Computed values

a-GaZnO (Ga:Zn = 2:1), Zn atom (bonded to 4 O; 3.85 Å from the defect) at an O vacancy holding two H (charge +2; as one H on metal and a hydroxyl; the missing O was bonded to 2 Ga and 2 Zn; nearest metals Ga at 1.9 Å, Zn at 1.9 Å, Ga at 2.4 Å, Zn at 2.5 Å and Zn at 3.3 Å)
functional: r2SCAN
remark: such values missed their lab check; a learned potential made the glass
⁶⁷Zn NQCC (C_Q): 26.0 MHz
EFG asymmetry parameter η: 0.75

c-boron monoarsenide, Ni(B), overall spin moment 3 μB when the defect charge is 0, 2 μB when it is -1
functional: HISS
remark: such values missed their lab check
vertical luminescence energy for conduction-band electron capture, initial defect charge 0: 1.41 eV
vertical photoionisation energy for electron release from charge state -1: 1.73 eV
vertical photoluminescence energy for hole capture at charge -1: 0.42 eV
vertical optical ionization energy, hole to the valence band, initial charge state 0: 0.74 eV

hydroxylated m-HfO₂(001) [7.6 bridging OH nm⁻², 1.9 OH nm⁻² → Br], reaction OH(surface) + HBr(g) → Br(surface) + H2O(g), periodic surface cell, 1.05 nm² in area
functional: rev-vdW-DF2//r2SCAN+rVV10
remark: not checked against measurements
mean energy of reaction for building up this coverage from zero: -0.04 eV
ΔE_r averaged over the coverage interval starting at 0.9 nm⁻² and ending at this coverage: -0.03 eV

amorphous In-Ga-Zn oxide (In:Ga:Zn = 3:1:1), Ga atom (bonded to 4 O; 2.77 Å from the defect) at interstitial H (charge -1; as H on metal; nearest metals In at 1.9 Å, In at 2.2 Å, Ga at 2.8 Å, Zn at 2.9 Å and In at 2.9 Å)
functional: r2SCAN
remark: not checked against measurements; a learned potential made the glass; usually not the lowest form at this charge; without the cell's charged background, about 0.2 eV higher per unit of positive charge; with the core hole its sign may differ
Ga 1s BE shift (initial state only) vs. mean Ga BE of the defect-free film: 0.22 eV
initial-state Ga 1s core-level binding energy shift relative to the same atom in the defect-free structure: -0.03 eV

diamond-cubic germanium (space group Fd3̄m, #227), Co(Ge), charge-neutral paramagnetic centers with 1 unpaired electron, N_def = 1×10^20 cm^-3
functional: PBEsol (partly with r2SCAN force constants) + T-matrix and Boltzmann transport
remark: the same calculation in r2SCAN missed its lab check; leaves out scattering by the defect's spin or reorientation; from a small supercell, whose images affect the defect strongly; the host's gap nearly or wholly closes in this functional; sensitive to a small gap between the defect's levels
κ_L reduction at 300 K: 41 %
additional thermal resistivity at 300 K: 14 m K/kW

InAl3As4 (space group P-43m), interstitial Cu, an ordered alloy
functional: HSE06
remark: a lower state may be missing; this method missed its lab check
maximum stable charge state: 1 e

W-doped Σ9 (221)[11̄0] symmetric tilt grain boundary in fcc Ir, sitting substitutionally on Ir positions, solute excess counted as 1.13 solute atoms per nm²
functional: r2SCAN
min. W-Ir interatomic distance, d_min: 2.64 Å
W solute Bader net charge: 1.40 e
Δδ_n (normal expansion, relative to clean GB): 0.00 Å

Rh (space group Fm-3m), Sb migration by the vacancy mechanism, on Rh's site, paired with a vacancy of Rh
functional: r2SCAN
remark: not checked against measurements
3D migration barrier: 1.97 eV
maximum saddle-point energy of the dopant-moving jumps, with the lowest dopant–vacancy pair as zero: 0.91 eV
vacancy–solute binding energy, positive for attraction: 0.43 eV

reaction Cu(P(CH3)3)(Cp)* + H* → Cu(P(CH3)3)* + CpH* on Al-terminated θ-CuAl2(001) precovered with 16.4 H per nm², slab area 1.83 × 10⁻¹⁴ cm² per cell
functional: RPBE//rev-vdW-DF2
remark: the barrier may be too high, as the path starts above the reactants' lowest state; the surface itself rearranges; the layer rearranges into a higher form than its reference, and a lower one may exist; may include a further rebuilding of the surface; DFT didn't follow the whole path; the clean surface's cell may differ in width; the clean surface's value is doubtful; it binds differently on the clean surface
transition-state destabilization relative to the clean surface, both energies referenced to the gas (positive = less stable): 1.62 eV

interstitial H near the interface of Al2O3 on Si(001), 0.8 Å into the Si from interface 1, the upper (001) face of Si against Al2O3, bonded to 1 O at charge +1, bonded to 1 Si at charge -1
functional: r2SCAN
remark: one site in one model; one charge is only metastable; its depth differs with its charge; the same calculation in HSE06 missed its lab check
Fermi energy relative to the Si VBM at which charge states +1 and 0 are equally stable: 1.37 eV

A-type lanthanum sesquioxide, Sc(La), charge -1, spin 1/2, about Cs symmetry, nucleus: La with 7 O at 2.36 to 2.84 Å, 5.34 Å from the atom with the most spin
functional: HSE06
remark: the cell is far too small for this state
Voronoi spin population of the atom: 0.061 electrons
p-orbital spin population in the atom's PAW sphere: 0.002 electrons
integrated d spin density inside the atomic PAW sphere: 0.025 electrons
f-orbital spin population in the atom's PAW sphere: 0.007 electrons

wurtzite-structure AlN containing 8.33 at.% beryllium and 8.33 at.% titanium relative to total cations, stress-free, one Al₄₀Be₄Ti₄N₄₈ SQS, homogeneous ferroelectric reversal along the path through the layered-hexagonal nonpolar reference
functional: r2SCAN+rVV10
mean anion displacement relative to the cations: 1.136 Å
effective anion charge averaged over the switching path: -2.98 e